Calculated properties

Al3Sc (space group Pm-3m), Au on Al's site; PBEsol on r²SCAN geometries (remark: not checked against measurements); solution energy of Au relative to bulk Au and bulk Al: -0.78 eV
amorphous Ga2O3, one H2O molecule, at one cell's lowest site, centred 1.92 Å from the nearest atom of the undisturbed glass, closest contact H to O 1.38 Å; rev-vdW-DF2 on r²SCAN+rVV10 geometries (remark: not checked against measurements; a learned potential made the glass; for the intact gas, which may also react with the glass); incorporation energy relative to the isolated gas species (negative if bound): -0.79 eV
NiAl (space group Pm-3m), Ru on Al's site; RPBE on r²SCAN geometries (remark: not checked against measurements); solution energy of Ru relative to bulk Ru and bulk Al: 1.99 eV
regular-density glassy SiO2 (structure created by bond switching), one CO2 molecule, at one cell's lowest site, centred 2.68 Å from the nearest atom of the undisturbed glass, closest contact C to O 2.73 Å; rev-vdW-DF2 on r²SCAN+rVV10 geometries (remark: not checked against measurements; the glass is a bond-switching model); incorporation energy relative to the isolated gas species (negative if bound): -0.41 eV
TaC (space group Fm-3m), interstitial Ni; PBEsol on r²SCAN geometries (remark: not checked against measurements); Ni defect formation energy (reference: elemental bulk Ni): 4.62 eV
Si interstitial in a-TaN, relaxed from the largest voids, mean over sites; RPBE on r²SCAN geometries (remark: not checked against measurements; a learned potential made the glass; the glass settled further at some sites); solution energy with respect to elemental bulk Si: 0.68 eV
Cu interstitial in a-W39Si23N38, relaxed from the largest voids, mean over sites; RPBE on r²SCAN geometries (remark: not checked against measurements; a learned potential made the glass); solution energy with respect to elemental bulk Cu: 0.42 eV
interstitial Zn atom in Si-rich hydrogenated amorphous silicon nitride (a-SiN:H) containing 13 at.% H, charge 0, mean over cells' lowest sites; HSE06 on r²SCAN geometries (remark: not checked against measurements; the glass is a bond-switching model); solution energy relative to a free zinc atom: -0.11 eV
Ru interstitial in a-MgSiO3, charge -1, Fermi level at mid-gap, mean over cells' lowest sites; HSE06 on r²SCAN geometries (remark: not checked against measurements; a learned potential made the glass); solution energy relative to a free ruthenium atom: -0.52 eV
NiSi (space group Pnma), S trapped at a vacancy of Si, S next to 6 Ni and 2 Si, including the vacancy's formation, S taken from H2S with release of H2, removed Si referred to the pure element; r2SCAN (remark: not checked against measurements); heat of solution without zero-point correction: 1.31 eV; ZPE-corrected solution energy: 1.22 eV
amorphous SiOCN containing 11 atomic percent hydrogen (modeled as Si40O40N18C10H14), one CH4 molecule, at one cell's lowest site, centred 2.6 Å from the nearest atom of the undisturbed glass, closest contact H to H 2.35 Å; r²SCAN on r²SCAN+rVV10 geometries (remark: not checked against measurements; the glass is a bond-switching model); incorporation energy relative to the isolated gas species (negative if bound): -0.11 eV
an extra Ni atom in amorphous Al2O3, charge 0, mean over cells' lowest sites; DD-PBE0 on r²SCAN geometries (remark: not checked against measurements; a learned potential made the glass); solution energy relative to a free nickel atom: -0.74 eV
trigonal Nb2N (niobium subnitride) (space group P-31m), Ru-on-Nb substitution; PBEsol on r²SCAN geometries (remark: not checked against measurements); solution energy of Ru relative to bulk Ru and bulk Nb: 2.14 eV
Ta2N (space group P-31m), interstitial Ru; RPBE on r²SCAN geometries (remark: not checked against measurements; a lower, disordered structure isn't counted); Ru defect formation energy (reference: elemental bulk Ru): 6.51 eV
cubic WN (tungsten mononitride) (space group Pm-3m), Li interstitial defect; PBEsol on r²SCAN geometries (remark: not checked against measurements); Li defect formation energy (reference: elemental bulk Li): -1.87 eV
Zn interstitial in a-Al2SiO5, charge 0, mean over cells' lowest sites; PBEsol on r²SCAN geometries (remark: not checked against measurements; a learned potential made the glass); solution energy with respect to elemental bulk Zn: 1.45 eV; solution energy relative to a free zinc atom: -0.13 eV
Bi interstitial in a-SiO2, charge +3, Fermi level at mid-gap, mean over cells' lowest sites; r2SCAN (remark: not checked against measurements; a learned potential made the glass); solution energy with respect to elemental bulk Bi: 6.88 eV; solution energy relative to a free bismuth atom: 4.60 eV
orthorhombic Mo2C (molybdenum hemicarbide) (space group Pbcn), Cu-on-Mo substitution, rich limits set by the pure elements or spontaneous vacancies, ignoring other compounds; PBEsol on r²SCAN geometries (remark: not checked against measurements); E_sol(Cu), Mo-rich, μ_Cu = E_bulk(Cu): 1.81 eV; E_sol(Cu), C-rich, μ_Cu = E_bulk(Cu): 1.50 eV
hexagonal V2AlC (vanadium aluminium carbide) (space group P6_3/mmc), one H atom captured by the V monovacancy, H next to 3 V, one Al atom moved from its own site to a site of V, including the vacancy's formation, H taken from H2 gas, removed V referred to the pure element; RPBE on rescaled r²SCAN geometries (remark: not checked against measurements); heat of solution without zero-point correction: 3.32 eV; energy of dissolution (r2SCAN ZPVE included): 3.39 eV
hexagonal TaSi2 (tantalum disilicide) (space group P6_222), Mg-on-Si substitution; RPBE on r²SCAN geometries (remark: not checked against measurements); solution energy of Mg relative to bulk Mg and bulk Si: 1.22 eV
an extra Ge atom in amorphous Ti37Al27C36, relaxed from the largest voids, mean over sites; r2SCAN (remark: not checked against measurements; a learned potential made the glass); solution energy with respect to elemental bulk Ge: 0.50 eV
tetragonal TiAl3 (titanium trialuminide) (space group I4/mmm), Zr-on-Al substitution, the lowest of the inequivalent sites; RPBE on r²SCAN geometries (remark: not checked against measurements); solution energy of Zr relative to bulk Zr and bulk Al: 0.46 eV
W (space group Im-3m), Na on W's site; RPBE on r²SCAN geometries (remark: not checked against measurements); Na defect formation energy (reference: elemental bulk Na): 3.75 eV
MoC (space group P-6m2), Co on Mo's site; optB86b-vdW on r²SCAN geometries (remark: not checked against measurements); solution energy of Co relative to bulk Co and bulk Mo: 2.37 eV
organosilica glass (SiCOH) with Si:CH3 = 3:1 (model composition Si30C10O55H30), one He atom, at one cell's lowest site, centred 2.98 Å from the nearest atom of the undisturbed glass, closest contact He to O 2.99 Å; r²SCAN+rVV10 (remark: not checked against measurements; the glass is a bond-switching model); incorporation energy relative to the isolated gas species (negative if bound): -0.04 eV; ΔZPE of dissolution: 0.02 eV
Rh interstitial in a-HfSiO4, charge +2, Fermi level at mid-gap, mean over cells' lowest sites; HSE06 on r²SCAN geometries (remark: not checked against measurements; a learned potential made the glass); solution energy relative to a free rhodium atom: -2.42 eV
phosphosilicate glass with one P to eight Si (modelled as Si32P4O74), one HCl molecule, at one cell's lowest site, centred 2.68 Å from the nearest atom of the undisturbed glass, closest contact H to O 1.59 Å; PBE0-D3(BJ) on r²SCAN+rVV10 geometries (remark: not checked against measurements; the glass is a bond-switching model; for the intact gas, which may also react with the glass); incorporation energy relative to the isolated gas species (negative if bound): -0.34 eV
ZrN (space group Fm-3m), Co on Zr's site; r2SCAN (remark: not checked against measurements); solution energy of Co relative to bulk Co and bulk Zr: 3.49 eV
an extra K atom in hydrogenated amorphous silicon carbonitride (SiCN:H) with 21% H, charge +1, Fermi level at mid-gap, mean over cells' lowest sites; HSE06 on r²SCAN geometries (remark: not checked against measurements; the glass is a bond-switching model; the guest binds to a flaw of the glass in some cells; the glass settled further in some cells); solution energy relative to a free potassium atom: -1.73 eV
an extra V atom in amorphous SiO2, charge 0, mean over cells' lowest sites; PBEsol on r²SCAN geometries (remark: not checked against measurements; a learned potential made the glass); solution energy with respect to elemental bulk V: 3.47 eV; solution energy relative to a free vanadium atom: -2.50 eV
interstitial Al atom in Si-rich hydrogenated amorphous silicon nitride (a-SiN:H) containing 13 at.% H, charge +3, Fermi level at mid-gap, mean over cells' lowest sites; HSE06 on r²SCAN geometries (remark: not checked against measurements; the glass is a bond-switching model); solution energy relative to a free aluminum atom: 0.05 eV
TaN (space group P-6m2), interstitial C, most stable site, C taken from CH4 with release of H2; r²SCAN+rVV10 on rescaled r²SCAN geometries (remark: not checked against measurements); heat of solution without zero-point correction: 7.26 eV; energy of dissolution (r2SCAN ZPVE included): 6.74 eV